Simulation summary

Task: estimate the HSE06 on r²SCAN geometries result for an In atom (neighbours O at 2.17, 2.18, 2.19, 2.21 and 2.31 Å; nearest metal Ga at 2.91 Å; 2.02 Å from the defect) at an O vacancy holding one H (charge 0; as H on metal; the missing O was bonded to 1 In, 1 Ga and 2 Zn; nearest metals Ga at 1.6 Å, In at 2.0 Å, Zn at 2.6 Å, Zn at 2.7 Å and Zn at 2.7 Å) in amorphous InGaZnO_x (In/Ga/Zn molar ratio 5/1/6) (remark: not checked against measurements; a learned potential made the glass; it may ionize in a larger cell; this method's Ga and In couplings were 30 to 70% too small in two measured radicals; the isotropic part lacks core polarization; this form is never the stable one in HSE06).
Answer: isotropic ¹¹⁵In hyperfine coupling 1841 MHz, principal ¹¹⁵In hyperfine value (smallest in size) 1782 MHz, principal ¹¹⁵In hyperfine value (middle in size) 1782 MHz and principal ¹¹⁵In hyperfine value (largest in size) 1959 MHz

Task: estimate the r²SCAN+rVV10//rev-vdW-DF2 result for N2H4* + F* → NH2NH* + HF* on Ru(0001) (11.8 F/nm² precoverage) (1.02 nm² cell) (remark: the same calculation in rev-vdW-DF2 missed its lab check on clean surfaces' barriers).
Answer: activation barrier from the separately adsorbed reactants 0.96 eV